First-principles data

| Compound | Method | Remark | Thermochemical onset at 0 K [eV] |
|---|---|---|---|
| dissociative electron attachment to gas-phase POF2 yielding PF2⁻ + O | ωB97M-V//ωB97X-D3(BJ) | not checked against measurements | 4.27 |
| reaction NiCl2(C2H4)(g) + e⁻ → NiCl(C2H4)⁺(g) + Cl(g) + 2e⁻ | CCSD(T)//ωB97X-D3(BJ) | not checked against measurements | 11.37 |
| the gas-phase dissociative ionization e⁻ + SiCl(OSiH3) → SiCl + SiH3O⁺ (rearranged) + 2 e⁻ | ωB97M-V//ωB97X-D3(BJ) | not checked against measurements | 11.65 |
| the gas-phase dissociative electron attachment e⁻ + SbMe2(NHMe) → SbMe(NHMe)⁻ + CH3 | CCSD(T)//ωB97X-D3(BJ) | not checked against measurements | 1.52 |